Computed values

Q: What does rev-vdW-DF2 give for Hf2Fe2IrRhAlIn [I212121] (remark: doubtful: it includes the strain energy of another functional's geometry)?
A: The Hf<sub>2</sub>Fe<sub>2</sub>IrRhAl<sub>2</sub>–Hf<sub>2</sub>Fe<sub>2</sub>IrRhIn<sub>2</sub> mixing energy (P-4m2 endmembers as reference) is 3.017 meV atom⁻¹.

Q: What does DFT-HSE06 give for Hf4Fe4Ir2Rh2AlIn3 [Fmm2]?
A: The Hf<sub>2</sub>Fe<sub>2</sub>IrRhAl<sub>2</sub>–Hf<sub>2</sub>Fe<sub>2</sub>IrRhIn<sub>2</sub> mixing energy (P-4m2 endmembers as reference) is 2.374 meV atom⁻¹.